DFT results

At the r²SCAN level, an O atom (bonded to 1 In, 1 Ga and 2 Zn at 1.88 to 2.35 Å) in a-InGaZnO4 (pristine, quenched model 7) (remark: such values missed their lab check; a learned potential made the glass) shows a quadrupole coupling C_Q of ¹⁷O of 1.62 MHz and a field-gradient asymmetry η of 0.07.
At the r²SCAN level, an O atom (bonded to 1 In and 3 Zn; 3.09 Å from the defect) at an O vacancy (charge +2; the missing O was bonded to 1 In and 3 Zn; nearest metals Zn at 1.8 Å, Zn at 2.4 Å, Zn at 2.5 Å, Zn at 2.9 Å and In at 3.2 Å) in amorphous oxide with a metal composition of In:Ga:Zn = 5:1:6 (remark: such values missed their lab check; a learned potential made the glass) shows a quadrupole coupling C_Q of ¹⁷O of -2.86 MHz and a field-gradient asymmetry η of 0.86.